Formula & Symmetry & Case & Theory & Remark & Result \\
\hline
H2O on the (10-15) face of ruthenium precovered by N,N′-dimethylacetamidinate at 2.4 per nm² & - & 1.69 nm² cell, Me-amd: N,N'-dimethylacetamidinate & rev-vdW-DF2 & this method missed its lab check on clean surfaces & Ead (negative = bound) -0.64 eV \\
low-cristobalite SiO2 (101) facet carrying trimethylsilyloxy groups at 2.4/nm² and OH at 2.4/nm² & - & C atom (in a molecule with no bond to the surface; bonded to 2 H, N and C; one of 8 alike) of intact adsorbed Hf(NEt2)4, surface coverage 0.61 nm⁻² & r2SCAN+rVV10 & one of several forms of this termination & shortest C-H bond distance 1.10 Å; longest C-H bond distance 1.11 Å; carbon–nitrogen bond length 1.45 Å; interatomic distance between bonded C atoms 1.52 Å; vertical offset Δz from the highest non-H atom of the pre-adsorption surface 1.8 Å \\
Si2H6* scission to SiH3SiH2* + H* on Si-terminated CoSi2 (111) precovered by 2.7 C5H5 (Cp) nm⁻² & - & periodic surface cell of 1.49 square nanometres & harmonic transition-state theory on rev-vdW-DF2 & this method missed its lab check on clean surfaces' barriers; the barrier may be far too high, as the path may not begin at the reactant's lowest pose; the layer rearranges into a higher form than its reference, and a lower one may exist; the search may have missed a lower arrangement of the layer; DFT didn't follow the whole path & base-10 logarithm of the forward reaction rate constant in s⁻¹ at 200 °C 4.2; base-10 logarithm of the forward reaction rate constant in s⁻¹ at 300 °C 5.5; base-10 logarithm of the forward reaction rate constant in s⁻¹ at 400 °C 6.4; log10 of the reactive uptake coefficient at 300 °C, excluding site blocking by the layer -6.7 \\
amorphous carbon-doped silicon oxide (SiCOH) with a methyl/Si molar ratio of one third (represented by Si30C10O55H30) & - & reaction Si-CH3 + H2S → Si-SH + CH4 of one molecule with one Si-CH3 bond, site selected as typical, Si–C distance 1.84 Å, first shell of 3 O and 1 C for the attacked Si, 3 H and 1 Si for the leaving C, Si–C–neighbor angles 110°, 111°, 111° & transition-state theory on r2SCAN+rVV10 & not checked against measurements; the glass is a bond-switching model; the saddle has a second imaginary mode; no tunnelling or back reaction & log₁₀(k0/s⁻¹) at 25 °C, with the zero-point term absorbed into the prefactor k0 12.2; log10 of the first-order rate constant in s⁻¹ at 400 °C for a molecule adjacent to the bond -9.5; log10 of the number of reactions per bond per second at 400 °C when equilibrated with the gas at 1 bar -13.0; log₁₀(k0/s⁻¹) at 400 °C, with the zero-point term absorbed into the prefactor k0 11.7; log10 of the first-order rate constant in s⁻¹ at 900 °C for a molecule adjacent to the bond -0.6; log10 of the number of reactions per bond per second at 900 °C when equilibrated with the gas at 1 bar -4.8 \\
amorphous Ga-Zn-O with Ga:Zn = 1:5 & - & Zn atom (with a share of the trapped electrons; neighbours O at 1.93, 1.97 and 2.16 Å; nearest metal Zn at 2.38 Å; 1.95 Å from the defect) at an O vacancy (charge 0; the missing O was bonded to 5 Zn; nearest metals Zn at 1.9 Å, Zn at 2.0 Å, Zn at 2.1 Å, Zn at 2.4 Å and Zn at 2.6 Å) & LAK ΔSCF on r2SCAN geometries & not checked against measurements; a learned potential made the glass & ΔBE(Zn 2p) relative to the Zn mean in the defect-free film -0.08 eV \\
molybdenum phosphide & P-6m2, #187 & Ge impurity, chemical-potential range limited by precipitation of the pure elements or by vacancies forming spontaneously, without other compounds as competing phases & PBEsol on r2SCAN geometries & the same calculation in r2SCAN missed its lab check & Mo-rich equilibrium activation enthalpy of diffusion via V_P, with its most stable site as the zero of energy 3.57 eV; equilibrium Ea for P-vacancy-assisted diffusion from the ground-state site, P-rich 5.09 eV \\
amorphous TiO2 network & - & reaction Ti-O + HCl → Ti-Cl + H-O of one molecule with one Ti-O bond, at one Ti–O–Ti bridge of 143° chosen for a low-energy transition state and product, scissile bond 2.08 Å, 5 O around the attacked Ti, 2 Ti around the leaving O & r2SCAN+rVV10 & a learned potential made the glass; other bonds change too; the molecule falls apart with no barrier; the attacked bond doesn't fully break & ΔE_ZPE for the reaction (starting from the free gas and the empty glass) 0.14 eV \\
monoclinic ZrO2 & P21/c & Ca on Zr's site next to Si on Zr's site, charge -2, atom: O with 1 Si at 1.62 Å, 1 Zr at 2.02 Å and 1 Ca at 2.32 Å, 1.6 Å from the defect & r2SCAN ΔSCF & such values missed their lab check & O 1s XPS chemical shift vs. the equivalent site in the defect-free crystal 0.31 eV; O 1s core-level binding energy shift relative to the average over O sites in the perfect crystal 0.08 eV; O 1s BE shift due to initial-state effects, relative to the same lattice site in the pristine bulk -0.33 eV; ΔEB(O 1s) due to final-state effects (vs. the same site in the pristine host) 0.64 eV \\
an O vacancy with 2 N in place of 2 O beside it near the interface of amorphous HfO2 on amorphous In2O3 & - & 2.0 Å into the amorphous HfO2 from interface 1 & HISS & one site in one model; shallow levels aren't counted; the defect moves or rebonds away from this site; a nearby site is lower; a lower state of another sort isn't counted; includes a wider rearrangement of the stack; a more oxidized form may be more stable & q(EF = E_VBM), a-In2O3 6 e \\
magnesium oxide & - & defect pair of a Li substitutional on Mg and a Li substitutional on Mg (Li_Mg–Li_Mg), charge -1, spin 1/2, about C2v symmetry, nucleus: Mg with 6 O at 2.06 to 2.14 Å, 4.78 Å from the atom with the most spin, mean of 2 alike & hybrid DFT (HSE06) & HSE06, which gave the structure, may spread the hole too far & ²⁵Mg nuclear quadrupole coupling constant -1.61 MHz; asymmetry parameter η 0.13; spin-up minus spin-down electron count in the atom's Voronoi cell 0.000 electrons \\
bare monoclinic WO3(001) substrate & - & ordered monolayer of the phosphonic acid C7H9O3P (R-PO(OH)2 → RPO3H* + H*, R = benzyl, H* on a surface anion), grafting density 1.84 molecules/nm², 1 per simulation cell & rev-vdW-DF2 & this kind of calculation missed its lab check; protons moved, so the layer isn't quite the equation's product & monolayer height, measured from the uncoated surface's highest atom to the molecules' highest atom with H omitted 3.4 Å \\
amorphous In-Ga oxide (In:Ga = 3:1) & - & O atom (bonded to 2 In and 1 Ga; 3.26 Å from the defect) at an O vacancy (charge +2; the missing O was bonded to 2 In and 1 Ga; nearest metals Ga at 2.1 Å, In at 2.5 Å, In at 2.7 Å, In at 3.1 Å and In at 3.2 Å) & DFT (r2SCAN) & such values missed their lab check; a learned potential made the glass & oxygen-17 quadrupolar coupling C_Q 4.95 MHz; electric field gradient asymmetry parameter 0.69 \\